interface between a-Ga0.6Sr0.4O1.3 and GaN | r2SCAN with hybrid band edges (remark: a learned potential made the glass; this method failed a lab check: barrier for electrons) | electron barrier 0.824 eV
Si(110)–Hf2Si interface, with interfacial P | r2SCAN with HSE06 band edges (remark: this method failed its lab check) | electron barrier 0.34 eV | hole barrier 0.77 eV
rock-salt LaBi(100) on hexagonal WS2(0001) | r2SCAN+rVV10 with HSE06 band edges (remark: this method failed a lab check: a barrier's change between two metals on one substrate) | electron barrier 0.23 eV | hole barrier 1.27 eV
Sn(100) on CaMoO4(001) | r2SCAN+rVV10 with HSE06 band edges | electron barrier 0.66 eV
AlN(0001)–MgLa interface | r2SCAN with HSE06 band edges (remark: this method failed its lab check) | electron barrier 2.47 eV | hole barrier 3.14 eV
AlN(10-10)–HfRu interface | r2SCAN with HSE06 band edges (remark: this method failed its lab check) | electron barrier 2.91 eV | hole barrier 2.70 eV
P63/mmc V2AlC(0001) on P-3m1 ThCu2P2(0001) | r2SCAN+rVV10 with HSE06 band edges (remark: this method failed a lab check: a barrier's change between two metals on one substrate) | electron barrier 0.00 eV | hole barrier 0.35 eV
cubic TaIr3(110) on monoclinic ScAl3N4(010) [wurtzite (11-20)] | r2SCAN+rVV10 with HSE06 band edges (remark: this method failed a lab check: a barrier's change between two metals on one substrate) | electron barrier 2.52 eV | hole barrier 2.52 eV
CuZn(110) on BaO-terminated BaSnO3(001) | r2SCAN+rVV10 with HSE06 band edges | electron barrier -0.17 eV
tetragonal TiSb2(101) on hexagonal BN(0001) | r2SCAN+rVV10 with HSE06 band edges (remark: this method failed a lab check: a barrier's change between two metals on one substrate) | electron barrier 2.88 eV | hole barrier 2.64 eV
AlGaN2(10-10)–ReO3 interface | r2SCAN with HSE06 band edges (remark: this method failed its lab check) | electron barrier 0.66 eV | hole barrier 3.52 eV
I41/amd YSi2(001) on P63/mmc LaSeF(10-10) | r2SCAN+rVV10 with HSE06 band edges (remark: this method failed a lab check: a barrier's change between two metals on one substrate) | electron barrier 0.62 eV | hole barrier 1.83 eV
P63/mmc Ru(10-11) on R3c BaB2O4(11-20) | r2SCAN+rVV10 with HSE06 band edges (remark: this method failed a lab check: a barrier's change between two metals on one substrate) | electron barrier 3.04 eV | hole barrier 3.69 eV
Si(110)–Li interface | r2SCAN with HSE06 band edges | electron barrier 0.29 eV | hole barrier 0.83 eV
SiGe(001)–LaSe interface | r2SCAN with HSE06 band edges (remark: this method failed its lab check) | electron barrier 1.00 eV | hole barrier 0.03 eV
NiSi on 6H-SiC(000-1) | r2SCAN with HSE06 band edges (remark: this method failed its lab check) | electron barrier 1.48 eV | hole barrier 1.43 eV
orthorhombic BaPd(010) on cubic ZnSe(100) | r2SCAN+rVV10 with HSE06 band edges (remark: this method failed a lab check: a barrier's change between two metals on one substrate) | electron barrier 0.56 eV | hole barrier 1.78 eV
ZnSe(110)–CaSi interface | r2SCAN with HSE06 band edges (remark: this method failed a lab check: a barrier's change between two contacts on one III–V crystal; this method failed a lab check: a barrier's change between two nitrides or other such compounds on Si or Ge) | electron barrier 0.12 eV | hole barrier 2.17 eV
α-Pt2Si(112) on tetragonal InGaSb2(100) [zincblende (110)] | r2SCAN+rVV10 with HSE06 band edges (remark: this method failed a lab check: a barrier's change between two metals on one substrate) | electron barrier -0.18 eV | hole barrier 0.29 eV
O-terminated diamond(111)–MoPt2Si3 interface | r2SCAN with HSE06 band edges (remark: this method failed its lab check) | electron barrier 2.58 eV | hole barrier 2.71 eV
delafossite PtCoO2(0001) on monoclinic Ba2Bi2O5(100) | r2SCAN+rVV10 with HSE06 band edges (remark: this method failed a lab check: a barrier's change between two metals on one substrate) | electron barrier 1.37 eV | hole barrier 1.36 eV
Mg(0001) on 4H-structured SiC(11−20) | r2SCAN+rVV10 with HSE06 band edges | electron barrier 1.57 eV [observed: Mg on SiC (6H): Schottky barrier for electrons 0.33 eV (n-type, C-face, I-V)]
I41/amd Sn(110) on C2/c Li3TaO4(010) | r2SCAN+rVV10 with HSE06 band edges (remark: this method failed a lab check: a barrier's change between two metals on one substrate) | electron barrier 2.31 eV | hole barrier 3.85 eV
GaN(10-10)–VRh interface | r2SCAN with HSE06 band edges (remark: this method failed its lab check) | electron barrier 0.82 eV | hole barrier 2.33 eV
α-Ti3SiC2(0001) on tetragonal AlGaAs2(112) [zincblende (110)] | r2SCAN+rVV10 with HSE06 band edges (remark: this method failed a lab check: a barrier's change between two metals on one substrate) | electron barrier 0.72 eV | hole barrier 1.03 eV
Si(001)–Gd5Si3 interface, with interfacial Te | r2SCAN with HSE06 band edges (remark: this method failed its lab check; 4f levels left out) | electron barrier 0.17 eV | hole barrier 0.95 eV
Si(001)–ZrSi2 interface, with interfacial As | r2SCAN with HSE06 band edges (remark: this method failed its lab check) | electron barrier 0.20 eV | hole barrier 0.92 eV
TiN(001) on LaScO3(001) (orthorhombic perovskite structure) | r2SCAN+rVV10 with HSE06 band edges | electron barrier 1.69 eV
Si(001)–Ir2Si interface, with interfacial N | r2SCAN with HSE06 band edges (remark: this method failed its lab check) | electron barrier 0.79 eV | hole barrier 0.33 eV
GaAs(001)–Ni4B3 interface | r2SCAN with HSE06 band edges (remark: this method failed its lab check) | electron barrier 0.62 eV | hole barrier 0.61 eV
hexagonal AuSn(10-11) on tetragonal AlGaAs2(100) [zincblende (110)] | r2SCAN+rVV10 with HSE06 band edges (remark: this method failed a lab check: a barrier's change between two metals on one substrate) | electron barrier 1.08 eV | hole barrier 0.67 eV
ZnTe(110)–Ni2In3 interface | r2SCAN with HSE06 band edges (remark: this method failed its lab check) | electron barrier 1.10 eV | hole barrier 0.86 eV